First-principles data

At the HSE06 hybrid DFT level, Na substituting for Al (site 2 of 2) in D022 NbAl₃ in I4/mmm (2.08% Na doping) shows a mean density of states in a window of roughly ±0.4 eV centred on E_F of 0.189 states/eV per atom.

At the DFT (PBEsol) level, Cs₂SrZn₂Se₄ in C2/m shows a Debye temperature (elastic) of 190.7 K.

According to r2SCAN meta-GGA, S substituting for N (site 2 of 2) in Ga7N2P2As3 in P1 (1 in 4) (remark: doubtful) has a substitutional energy of -1.04 eV.

At the HSE06 hybrid DFT level, Ba substituting for Sr in SrY₂Al₉ in R3̄m (1 out of 4) shows a substitutional energy of -0.02 eV.

At the DFT (PBEsol) level, Cd substituting for Mg in MgRh₄Zn₂In in P4/mmm (1 out of 4) shows a mean density of states in a window of roughly ±0.4 eV centred on E_F of 0.572 states/eV per atom.

According to mBEEF, NbVN₂ in P6̄m2 has a mean density of states in a window of roughly ±0.4 eV centred on E_F of 0.321 states/eV per atom.

According to HSE06 hybrid DFT, Mg substituting for Li (10-fold site) in Li₄OBr₂ in I4/mmm (1 out of 36) has a lattice parameter along the a axis of 3.908 Å, a length of lattice vector c of 14.17 Å, a mean dopant-site bond length (CN = 2) of 1.984 Å and a relative change in volume per atom of 2.839 %.

At the r²SCAN+D3(BJ) level, a neutral In vacancy in Ti₄InSbN₂ in P6̄m2 (supercell size: 32 atoms, reference: pure elements) shows a ΔE_f of 2.46 eV.

At the r²SCAN+SOC level, the (001) face of Sr₃MgIn in Cmcm (film thickness 11.5 Å) (remark: doubtful: it includes the strain energy of another functional's geometry) shows a surface energy σ of 0.50 J/m^2.

According to SevenNet-l3i5 (machine-learned potential), CaLaNiCu in Amm2 has an atomic volume of 23.2 Å3/atom.

At the r²SCAN+SOC level, Cd substituting for Al in Au7Al3 in P63mc (1 in 12) shows a mean density of states in a window of roughly ±0.4 eV centred on E_F of 0.272 states/eV per atom.

According to r2SCAN meta-GGA, P substituting for Si in Ge₅Si in R32 (1 out of 8) has a lattice parameter along the a axis of 6.877 Å, a length of lattice vector c of 19.61 Å, a mean dopant-site bond length (CN = 4) of 2.406 Å and a relative change in volume per atom of 0.192 %.

According to HSE06 hybrid DFT, a film, in (101) orientation, of CaCoSb₂ (thickness ≈ 8 Å, indices referred to the ordered cell) has a mean density of states in a window of roughly ±0.2 eV centred on E_F of 0.261 states/eV per atom and an electron spin polarization in an energy window around E_F of 37.75 %.

At the rMS-RPBEl level, Ta substituting for vanadium in 1T-VSe₂ in P3̄m1 (1 out of 9) shows a mean density of states in a window of roughly ±0.4 eV centred on E_F of 0.535 states/eV per atom, an electron spin polarization in an energy window around E_F of 73.17 %, a cell spin magnetic moment of 9.547 μ_B and a maximum spin magnetic moment on a single atom of 1.450 μ_B.

According to DFT (PBEsol), RhCo₂ in P4/nmm has a lowest optical phonon frequency at Γ (imaginary shown as negative) of 112.1 cm^-1.

According to r2SCAN meta-GGA, SnO₂ in Pnma has a volumetric mass density of 7.144 g cm⁻³, a nearest-neighbor distance averaged over all atoms of 2.098 Å, a lattice parameter along the a axis of 7.808 Å, a b-axis lattice constant of 3.339 Å, a length of lattice vector c of 5.376 Å and a mean Sn–neighbor distance (7 nearest neighbors) of 2.146 Å. When SnO2 (cassiterite, P42/mnm) is measured, the density is 7.02 g/cm³ (specific gravity).

At the HSE06+D3(BJ) level, a neutral Se-on-Te antisite in Hf3S2SeTe3 in P31m (27-atom cell, from the pure elements) (remark: doubtful: it includes the strain energy of another functional's geometry) shows a ΔE_f of -0.76 eV.

According to HSE06 hybrid DFT, SrAg₄ in I4/mmm has a mean density of states in a window of roughly ±0.4 eV centred on E_F of 0.303 states/eV per atom.

At the HSE06 hybrid DFT level, Hf₃N₄ in R3̄m shows a lattice parameter along the a axis of 3.396 Å, a length of lattice vector c of 25.20 Å, a volumetric mass density of 11.71 g cm⁻³, a nearest-neighbor distance averaged over all atoms of 2.129 Å and a shortest interatomic distance of 2.028 Å. In experiments on Hf3N4 (cubic (c-Hf3N4), I-43d), the density is 13.06 g/cm³.

At the r2SCAN meta-GGA level, Ga₄NP₂As in P3m1 shows an atomic volume of 18.5 Å3/atom.

According to r²SCAN+rVV10, Mn substituting for Si in tetragonal Pt₂Si (1 out of 8) has an electron spin polarization in an energy window around E_F of 0.29 %, a cell spin magnetic moment of 4.698 μ_B and a maximum spin magnetic moment on a single atom of 4.000 μ_B.

At the r2SCAN meta-GGA level, a neutral Be interstitial in BeZnSe2 in P-4m2 (32-atom cell, from the pure elements) shows a ΔE_f of 3.71 eV.

At the DFT (PBEsol) level, Co₂NiRu₅Ge₂Si₆ in P1 shows a mean Ru–neighbor distance (13 nearest neighbors) of 2.663 Å.

At the DFT (PBEsol) level, the (001) face of Al in P4₁32 (film thickness 5.2 Å) shows a surface energy σ of 1.02 J/m^2. When Al (Fm-3m) is measured, the mean surface energy is 0.98 J/m² (crystal-vapor).